DFT results

[CCSD(T)//ωB97X-D3(BJ)] gas-phase dissociative ionization e⁻ + YCl2(OEt) → YCl2 + OEt⁺ (rearranged) + 2 e⁻ (remark: not checked against measurements): thermochemical threshold energy at 0 K = 11.48 eV
[PBE0-D3(BJ)//ωB97X-D3(BJ)] gas-phase dissociative electron attachment e⁻ + EtC≡CEt → CH3CHCCCH2CH3⁻ + H, parent molecule: 3-hexyne (remark: not checked against measurements): thermochemical threshold energy at 0 K = 2.99 eV
[r²SCAN-D4//ωB97X-D3(BJ)] gas-phase dissociative ionization e⁻ + SeH(iPr) → SeH + iPr⁺ + 2 e⁻ (remark: not checked against measurements): thermochemical threshold energy at 0 K = 9.78 eV
[CCSD(T)//ωB97X-D3(BJ)] the gas-phase dissociative ionization e⁻ + GaEtCl → GaCl + C2H5⁺ + 2 e⁻ (remark: not checked against measurements): thermochemical threshold energy at 0 K = 8.76 eV
[CCSD(T)//ωB97X-D3(BJ)] electron-induced heterolytic cleavage of gas-phase PbF into the Pb cation and the F anion (remark: not checked against measurements): thermochemical threshold energy at 0 K = 7.75 eV
[ωB97M-V//ωB97X-D3(BJ)] gas-phase dissociative electron attachment e⁻ + AlMe2(OtBu) → AlMe2 + OtBu⁻ (remark: not checked against measurements): thermochemical threshold energy at 0 K = 3.38 eV
[r²SCAN-D4//ωB97X-D3(BJ)] gas-phase dissociative ionization e⁻ + InH2(SMe) → InH(SMe) + H⁺ + 2 e⁻ (remark: not checked against measurements): thermochemical threshold energy at 0 K = 16.46 eV
[PBE0-D3(BJ)//ωB97X-D3(BJ)] gas-phase dissociative ionization e⁻ + SiMe3(SH) → SiMe3 + SH⁺ + 2 e⁻ (remark: not checked against measurements): thermochemical threshold energy at 0 K = 14.30 eV